Simulation summary

Compound & System & Theory & Remark & Result \\
\hline
non-crystalline In–Ga–Zn oxide with [In]:[Ga]:[Zn] = 3:2:1 & O atom (bonded to 2 Ga and 1 Zn at 1.82 to 1.99 Å), sample 8, generated by quenching, no defect introduced & r²SCAN with semicore states & such values missed their lab check; a learned potential made the glass & ¹⁷O quadrupolar coupling constant C_Q 5.30 MHz \\
amorphous In-Ga oxide (In:Ga = 1:5) & O atom (bonded to 1 In and 2 Ga at 1.81 to 2.12 Å), defect-free, quenched sample 4 & LAK on r²SCAN geometries & such values missed their lab check; a learned potential made the glass & ¹⁷O quadrupolar coupling constant C_Q 5.44 MHz \\
non-crystalline In–Ga–Zn oxide with [In]:[Ga]:[Zn] = 2:1:3 & O atom (bonded to 2 In, 1 Ga and 1 Zn; 3.16 Å from the defect) at an O vacancy (charge +2; the missing O was bonded to 3 In and 1 Zn; nearest metals In at 2.1 Å, In at 2.4 Å, In at 2.7 Å, Zn at 2.8 Å and Zn at 3.4 Å) & DFT (r2SCAN) & such values missed their lab check; a learned potential made the glass; includes a lasting rearrangement of the glass & ¹⁷O quadrupolar coupling constant C_Q 1.64 MHz; EFG tensor asymmetry 0.89 \\
non-crystalline In–Ga–Zn oxide with [In]:[Ga]:[Zn] = 10:1:1 & O atom (bonded to 3 In and 1 Zn at 2.01 to 2.20 Å), sample 6, generated by quenching, no defect introduced & LAK on r²SCAN geometries & such values missed their lab check; a learned potential made the glass & ¹⁷O quadrupolar coupling constant C_Q 4.63 MHz \\